Computed values

- KAlSiS$_4$ (No. 89): r2SCAN mass density 2.01 g/cm3, E$_{hull}$ (compound itself excluded from the hull) 10 meV atom⁻¹, E$_{coh}$ per atom 4.23 eV per atom
- RbNa$_2$BO$_3$ (No. 59): PBE mass density 3.16 g/cm3, E$_{hull}$ (compound itself excluded from the hull) -24 meV atom⁻¹, E$_{coh}$ per atom 4.60 eV per atom
- Ca$_3$Bi$_2$Br$_6$ (No. 166): vdW-DF-cx mass density 4.54 g/cm3
- W2Si2CN4 (P63/mmc): PBE mass density 8.07 g/cm3, E$_{hull}$ (compound itself excluded from the hull) -56 meV atom⁻¹, E$_{coh}$ per atom 6.85 eV per atom, DOS at E$_F$ 0.03 per eV per atom
- NaMgRu$_2$P$_2$ (No. 99): r2SCAN mass density 5.28 g/cm3, E$_{hull}$ (compound itself excluded from the hull) 54 meV atom⁻¹, E$_{coh}$ per atom 4.33 eV per atom, DOS at E$_F$ 0.23 per eV per atom
- La$_2$CBr$_2$ (No. 166): r2SCAN mass density 5.10 g/cm3, E$_{coh}$ per atom 5.03 eV per atom
- Ca$_3$Sc$_2$Si$_3$O$_{12}$ garnet: r2SCAN mass density 3.52 g/cm3, E$_{hull}$ (compound itself excluded from the hull) -42 meV atom⁻¹, E$_{coh}$ per atom 6.57 eV per atom
- CaRh4P2 (Cmmm): r2SCAN+rVV10 mass density 8.10 g/cm3, E$_{hull}$ (compound itself excluded from the hull) 89 meV atom⁻¹, E$_{coh}$ per atom 5.48 eV per atom, DOS at E$_F$ 0.61 per eV per atom
- Ta$_3$VOs$_2$Ge$_3$ (No. 46): r2SCAN mass density 14.40 g/cm3, E$_{hull}$ (compound itself excluded from the hull) -20 meV atom⁻¹, E$_{coh}$ per atom 6.62 eV per atom, DOS at E$_F$ 0.26 per eV per atom
- LiBF$_4$ (No. 148): r2SCAN+rVV10 mass density 1.99 g/cm3, E$_{coh}$ per atom 5.08 eV per atom [experiment: LiBF4 (orthorhombic): density 1.967 g/cm³]
- La$_8$Mn$_3$Fe$_4$O$_{24}$ (No. 148): r2SCAN+U mass density 6.58 g/cm3
- YSbTe (No. 129): PBE mass density 6.59 g/cm3, E$_{hull}$ (compound itself excluded from the hull) -50 meV atom⁻¹, E$_{coh}$ per atom 4.22 eV per atom, DOS at E$_F$ 0.257 per eV per atom
- FeCrVO$_7$ (No. 173): r2SCAN+U mass density 2.76 g/cm3, E$_{hull}$ (compound itself excluded from the hull) -3 meV atom⁻¹
- NbCo$_3$B$_2$ (No. 181), spin-paired calculation: PBE mass density 8.23 g/cm3, E$_{coh}$ per atom 6.23 eV per atom, DOS at E$_F$ 0.47 per eV per atom
- GaPO$_4$ (No. 82): r2SCAN mass density 3.07 g/cm3, E$_{hull}$ (compound itself excluded from the hull) 7 meV atom⁻¹, E$_{coh}$ per atom 5.24 eV per atom [experiment: GaPO4 (α-quartz homeotype, P3121): density 3.57 g/cm³ (single crystal, 298 K)]
- LaRu$_3$B$_2$ (No. 191): r2SCAN mass density 9.46 g/cm3, E$_{hull}$ (compound itself excluded from the hull) 50 meV atom⁻¹, E$_{coh}$ per atom 6.31 eV per atom, DOS at E$_F$ 0.62 per eV per atom
- NpTcB$_4$ (No. 55): r2SCAN mass density 10.06 g/cm3, E$_{coh}$ per atom 6.52 eV per atom, DOS at E$_F$ 0.31 per eV per atom
- LaYPd$_6$ (No. 225): r2SCAN mass density 10.09 g/cm3, E$_{hull}$ (compound itself excluded from the hull) 0 meV atom⁻¹, E$_{coh}$ per atom 4.93 eV per atom, DOS at E$_F$ 0.24 per eV per atom
- BaSrAt$_4$ (No. 6): r2SCAN mass density 5.90 g/cm3, E$_{hull}$ (compound itself excluded from the hull) 16 meV atom⁻¹
- LaCoRuAs2 (Cccm): r2SCAN mass density 8.14 g/cm3, E$_{hull}$ (compound itself excluded from the hull) 78 meV atom⁻¹, E$_{coh}$ per atom 4.93 eV per atom, DOS at E$_F$ 0.49 per eV per atom
- V$_2$OF$_5$ (No. 46): r2SCAN+U mass density 2.60 g/cm3, E$_{hull}$ (compound itself excluded from the hull) 36 meV atom⁻¹
- cubic perovskite CsSnBr$_3$: r2SCAN mass density 4.13 g/cm3, E$_{hull}$ (compound itself excluded from the hull) -2 meV atom⁻¹, E$_{coh}$ per atom 2.94 eV per atom
- HfRh$_3$ (No. 221): r2SCAN mass density 13.47 g/cm3, E$_{hull}$ (compound itself excluded from the hull) -94 meV atom⁻¹, E$_{coh}$ per atom 6.45 eV per atom, DOS at E$_F$ 0.80 per eV per atom
- SiTeS (No. 24): r2SCAN mass density 3.62 g/cm3, E$_{hull}$ (compound itself excluded from the hull) 49 meV atom⁻¹, E$_{coh}$ per atom 3.68 eV per atom